| compound | theory | zirconium-carbon distance in the activated complex (bond being broken) [angstrom] | TS imaginary mode frequency with a frozen slab (absolute value) [cm^-1] | net Bader charge of the adsorbate at the transition state [e] | zero-point vibrational energy correction to the forward reaction barrier [eV] |
|---|---|---|---|---|---|
| reaction Zr(cyclo[C(CH3)CHCCHCH])* → Zr* + cyclo[C(CH3)CHCCHCH]* on Al-terminated D023-ZrAl3(110) | rev-vdW-DF2 | 3.55 | 61 | -0.95 | -0.06 |